Calculated properties

formula & space group & case & functional & remark & result \\
\hline
Cd$_{2}$TeSe & I$\bar{4}$2d, #122 & H interstitial defect (H$_{i}$), in the growth that favours it most & r2SCAN+rVV10 with HSE06 band edges & - & formation energy with Fermi level at valence band top (charge +1) 0.84 eV; formation energy with Fermi level at valence band top (charge -1) 3.33 eV \\
Be$_{4}$Te$_{3}$Se & P$\bar{4}$m2, #115 & H interstitial defect (H$_{i}$), in the growth that favours it most & r2SCAN with HSE06 band edges & - & formation energy with Fermi level at valence band top (charge +1) 1.33 eV; formation energy with Fermi level at valence band top (charge 0) 2.61 eV; formation energy with Fermi level at valence band top (charge -1) 3.21 eV \\
Ca4Bi2O & I4/mmm & La on Ca's site, site 4e at 0 0 0.16, in the growth that favours it most & r2SCAN+rVV10 with HSE06 band edges & - & formation energy with Fermi level at valence band top (charge +1) -0.81 eV; formation energy with Fermi level at valence band top (charge 0) 0.61 eV \\
CaSi(BO3)2 & R-3 & Li on Ca's site, in the growth that favours it most & r2SCAN with HSE06 band edges & further charges may be stable & formation energy with Fermi level at valence band top (charge +1) 2.81 eV; formation energy with Fermi level at valence band top (charge 0) 2.12 eV; formation energy with Fermi level at valence band top (charge -1) 3.93 eV \\
aluminum nitride (AlN) & - & Ag interstitial defect (Ag$_{i}$), in the growth that favours it most & r2SCAN with HSE06 band edges & - & formation energy with Fermi level at valence band top (charge -3) 27.49 eV \\
Bi$_{6}$ZnO$_{7}$(PO$_{4}$)$_{2}$ & C2, #5 & Bi monovacancy (VBi), site 4c at 0.07 1.01 0.92, in the growth that favours it most & r2SCAN with HSE06 band edges & further charges may be stable & formation energy with Fermi level at valence band top (charge +2) 2.49 eV; formation energy with Fermi level at valence band top (charge +1) 2.95 eV; formation energy with Fermi level at valence band top (charge 0) 4.48 eV; formation energy with Fermi level at valence band top (charge -1) 5.99 eV; formation energy with Fermi level at valence band top (charge -3) 8.30 eV \\
CaAlSiO$_{4}$F & C2/c, #15 & Al monovacancy (VAl), in the growth that favours it most & r2SCAN with HSE06 band edges & further charges may be stable & formation energy with Fermi level at valence band top (charge +1) 5.92 eV; formation energy with Fermi level at valence band top (charge 0) 6.75 eV; formation energy with Fermi level at valence band top (charge -1) 8.33 eV; formation energy with Fermi level at valence band top (charge -2) 9.78 eV; formation energy with Fermi level at valence band top (charge -3) 13.05 eV \\
BeZnSn2As4 & I-4 & Sn vacancy, site 2b at 0 0 0.5, in the growth that favours it most & r2SCAN with HSE06 band edges & further charges may be stable & formation energy with Fermi level at valence band top (charge -4) 6.51 eV \\
1T-zirconium diselenide & - & substitutional F impurity at the Se site (FSe), in the growth that favours it most & r2SCAN+rVV10 with HSE06 band edges & further charges may be stable & formation energy with Fermi level at valence band top (charge +1) 0.10 eV; formation energy with Fermi level at valence band top (charge 0) 1.05 eV \\
Bi$_{6}$GeTe$_{10}$ & R$\bar{3}$m, #166 & Te monovacancy (VTe), site 6c at 0 0 0.18, in the growth that favours it most & r2SCAN+rVV10 with HSE06 band edges & further charges may be stable & formation energy with Fermi level at valence band top (charge +2) 0.85 eV; formation energy with Fermi level at valence band top (charge +1) 1.26 eV; formation energy with Fermi level at valence band top (charge 0) 1.46 eV; formation energy with Fermi level at valence band top (charge -1) 2.24 eV; formation energy with Fermi level at valence band top (charge -2) 2.94 eV \\
SrLaAgSe2S & Cmcm & Fe on La's site, in the growth that favours it most & r2SCAN+rVV10 with HSE06 band edges & - & formation energy with Fermi level at valence band top (charge +3) 1.24 eV; formation energy with Fermi level at valence band top (charge +2) 1.12 eV; formation energy with Fermi level at valence band top (charge +1) 0.99 eV; formation energy with Fermi level at valence band top (charge 0) 1.35 eV; formation energy with Fermi level at valence band top (charge -1) 2.52 eV; formation energy with Fermi level at valence band top (charge -2) 4.78 eV \\
C & Fd-3m & Pd on C's site, in the growth that favours it most & r2SCAN with HSE06 band edges & - & formation energy with Fermi level at valence band top (charge +2) 8.58 eV; formation energy with Fermi level at valence band top (charge +1) 9.77 eV; formation energy with Fermi level at valence band top (charge 0) 12.25 eV; formation energy with Fermi level at valence band top (charge -1) 16.01 eV; formation energy with Fermi level at valence band top (charge -2) 20.98 eV \\